Calculated properties

Ba2CdO3 (space group Immm, orthorhombic); DFT-HSE06 (remark: doubtful: it includes the strain energy of another functional's geometry); formation energy: -2.02 eV per atom
TlCdRhCl6 (space group P312), -1% biaxial strain in the (10-10) plane; DFT-PBEsol; volume: 27.2 Å³ per atom
B2NP (space group I-42d, tetragonal); DFT-r2SCAN; lowest optical phonon at the zone centre (negative if imaginary): 411.5 cm⁻¹; mean lattice thermal conductivity at 300 K: 174.0 W/(m K); lattice thermal conductivity along the c axis at 300 K: 163.9 W/(m K); mean lattice thermal conductivity at 300 K with a single isotope of each element: 187.2 W/(m K)
PdAg (space group P-6m2, hexagonal); DFT-r2SCAN; elastic Debye temperature: 270.4 K
Mg2Ag6B (space group Fm-3m, cubic); DFT (LDA); volume: 15.8 Å³ per atom
TiCuGaAl (space group Pmmm, orthorhombic); DFT-PBEsol; volume: 14.1 Å³ per atom
B2AsN (space group P-4m2, tetragonal), 4 GPa; r2SCAN+D4; volume: 9.3 Å³ per atom
Au6In (space group P4/mmm, tetragonal); HISS+SOC; volume: 19.1 Å³ per atom